First-principles data

1. Sr₂BN₂I (P2₁/m, No. 11), at 600 K: r2SCAN phonon thermal conductivity in the b direction inside one 100 nm grain 1.5 W/m·K
2. IrSiTe (P2₁/c, No. 14): r2SCAN iridium electric field gradient (Vzz) 13.0 ×10²¹ V/m², quadrupole asymmetry parameter for iridium 0.16, magnitude of the Ir quadrupole coupling constant 257 MHz, position of the highest-frequency peak in the iridium NQR spectrum 129 MHz
3. lanthanum iridium gold carbide (La₂IrAuC) (P4/mmm, No. 123), Au-197 Moessbauer spectrometry: r2SCAN Au quadrupole splitting -0.75 mm/s, gold electric field gradient (Vzz) -7.07 ×10²¹ V/m², quadrupole asymmetry parameter for gold 0.00
4. intermetallic ScRhAu (P6₃/mmc, No. 194), Au-197 Moessbauer spectrometry: r2SCAN Au quadrupole splitting -1.00 mm/s, gold electric field gradient (Vzz) -9.44 ×10²¹ V/m², quadrupole asymmetry parameter for gold 0.00
5. B-Nb₂O₅, point defect Cr_Nb, in the growth that favours it most: r2SCAN with HSE06 band edges defect formation energy E^f for a mid-gap Fermi level 1.66 eV
6. intermetallic HfTiNbPt (P4mm, No. 99): r2SCAN platinum electric field gradient (Vzz) -30.2 ×10²¹ V/m², quadrupole asymmetry parameter for platinum 0.00
7. Zn(OH)F (Pnma, No. 62), at 300 K: r2SCAN heat-carrier mean free path (median) 13 nm
8. strontium zirconium selenide (SrZrSe₃) (Pnma, No. 62): r2SCAN + SOC (remark: The undoped crystal's own electrons and holes change the coefficient by 10 μV/K or more up to 10¹⁸ per cm³ at 600 K and up to 10¹⁹ at 900 K, and the second set's often at heavier doping and lower temperature too. Those values hang on the gap, and on giving electrons and holes the same relaxation time. r2SCAN usually makes a gap too narrow. HSE06 gives these bands a gap of 0.69 eV) Seebeck coefficient Sc of the undoped material at 900 K -13 μV K⁻¹
9. Fr2AgMoCl6 (Fm-3m): r2SCAN + SOC orbital moment μL of Cl for spins parallel to the c axis 0.002 μ_B, local orbital moment on Cl for spin quantisation along the a axis 0.002 μ_B
10. intermetallic Pd₅Ag₅Au₂ (C2/m, No. 12): r2SCAN gold electric field gradient (Vzz) -4.39 ×10²¹ V/m², quadrupole asymmetry parameter for gold 0.54, magnitude of the Au quadrupole coupling constant 58.1 MHz, position of the highest-frequency peak in the gold NQR spectrum 30.4 MHz
11. intermetallic NiRh₄Ir (Cmc2₁, No. 36): r2SCAN magnitude of the Ir quadrupole coupling constant 52.9 MHz, position of the highest-frequency peak in the iridium NQR spectrum 29.7 MHz
12. TiGeTe₆ (C2/m, No. 12), point defect F_Te, site 4i at 0.35 0 0.98: HSE06 (remark: further charges may be stable) transition level (+1/-1) above Ev 0.37 eV, transition level (+1/-1) below Ec 0.19 eV
13. Zn₂As₂O₇ (C2/c, No. 15), point defect Cl_O, site 8f at 0.05 0.35 0.44, in the growth that favours it most: r2SCAN with HSE06 band edges defect formation energy E^f for a mid-gap Fermi level 1.04 eV
14. lithium tantalum oxide (Li₈Ta₂O₉) (P-1, No. 2), point defect Cl_O, site 2i at 0.42 0.36 0.06, in the growth that favours it most: r2SCAN with HSE06 band edges (remark: further charges may be stable) defect formation energy E^f for a mid-gap Fermi level 0.44 eV
15. CrNi5Rh2 (I4/mmm): r2SCAN + SOC orbital moment μL of Cr for spins parallel to the c axis 0.004 μ_B, orbital moment μL of Rh for spins parallel to the c axis 0.059 μ_B, local orbital moment on Cr for spin quantisation along the a axis 0.010 μ_B
16. Ag₂CuSbS₄ (I-42m, No. 121): GW (G₀W₀@HSE06) calculated Eg (direct) 0.99 eV